Computed values

[RPBE//r2SCAN+rVV10] hydrogen-covered silicon (001) 2×1 surface, reaction H* + H* → H2(g) (recombinative desorption) at the two atoms of one dimer (Si-H and Sn-H), in-plane supercell area 2.36 nm² (remark: r2SCAN+rVV10 missed its lab check on barriers; a higher saddle may lie on the way; the surface rearranged as it relaxed): activation barrier = 1.67 eV, reverse barrier (from the adsorbed products) = 0.61 eV
[rev-vdW-DF2//r2SCAN+rVV10] α-cristobalite SiO2(101) with 4.9 Q3 silanols (single Si-OH) per nm², reaction O-H* + HfCp(NMe2)3 → O-Hf(C5H5)(NMe2)2* + HNMe2 (first ligand exchange), in-plane supercell area 1.63 nm² (remark: r2SCAN+rVV10 missed its lab check on barriers; a lower path may exist): activation barrier (from the adsorbed state) = 0.03 eV, transition-state energy (relative to the separated reactants) = -0.93 eV, reverse barrier (from the adsorbed products) = 1.04 eV, overall barrier (largest rise from any state to a later one, desorption included) = 0.59 eV
[r2SCAN+rVV10] Ge(111), with one H on each top Ge atom, etch step (*Ge)2GeF2 + HF(g) + NH3(g) → (*Ge)GeF3 + *GeH + NH3(g) (HF breaking the Ge-Ge back bond, with NH3 as the proton's relay; once the site has reacted with 1 HF), 1.25 nm² cell (remark: this method missed its lab check on barriers): activation barrier (from the adsorbed state) = 1.45 eV, transition-state energy (relative to the separated reactants) = 0.34 eV, reverse barrier (from the adsorbed products) = 0.74 eV
[RPBE//r2SCAN+rVV10] bare Cu(111), reaction HCOOH → CHO2* + H* (by C-H scission), 0.88 nm² cell (remark: r2SCAN+rVV10 missed its lab check on barriers): activation barrier (from the adsorbed state) = 1.42 eV, transition-state energy (relative to the separated reactants) = 1.56 eV
[HSE06-D3(BJ)//r2SCAN+rVV10 with a CCSD(T) cluster correction] hydrogen-passivated Si0.5Ge0.5(100)-2×1 surface with a single H bonded to every dimer atom, etch step (*Ge)(*Si)SiF2 + HF(g) → (*Ge)SiF3 + *SiH (HF breaking the Si-Si back bond; once the site has reacted with 1 HF), at the Si that starts bonded to F at 1.60, F at 1.61, Si at 2.35 and Ge at 2.39 Å, whose 2.35 Å bond breaks, 1.22 nm² cell (remark: r2SCAN+rVV10 missed its lab check on barriers; one random arrangement of the alloy): activation barrier (from the adsorbed state) = 1.87 eV, transition-state energy (relative to the separated reactants) = 1.64 eV, reverse barrier = 2.93 eV
[optB88-vdW//r2SCAN+rVV10] amorphous Si2N2O (1.7 NH2/nm², 3.4 OH/nm², 3.4 NH/nm²), reaction O-H* + Si3H8 → O-SiH(SiH3)2* + H2, in-plane cell area 1.18 nm² (remark: r2SCAN+rVV10 missed its lab check on barriers; its edge-sharing tetrahedra may be unusually reactive; one patch of a glass that a learned potential made; the slab has a lower form): activation barrier (from the adsorbed state) = 1.48 eV, transition-state energy (relative to the separated reactants) = 0.76 eV
[r2SCAN+rVV10] TiN(100) (clean surface), reaction Ru(tmm)(CO)3 → Ru(tmm)(CO)2* + CO* (Ru(tmm)(CO)3 = tricarbonyl(trimethylenemethane)ruthenium) at a full inhibitor layer of 1-hexyne (bound by BuCCH → C6H9* + ½ H2; 5.6 per nm²), in-plane cell area 1.78 nm² (remark: not checked against measurements; a higher saddle may lie on the way; a spectator ligand has slipped on or left its metal; an unconfirmed saddle; its electronic state is in doubt; the inhibitors move aside, over an unknown barrier): activation barrier (from the adsorbed state) = 2.55 eV
[r2SCAN+rVV10] otherwise H-covered 4H-SiC(11-20), reaction SiH3Cl(g) → SiH3* + Cl* (dissociative adsorption; SiH3 goes to the C atom and Cl to the Si atom) at two bonded surface atoms (bare Si and bare C), 1.07 nm² cell (remark: this method missed its lab check on barriers; no saddle was found; the barrier from the intact adsorbed state is unknown): activation barrier (from the start of the path) = 0.00 eV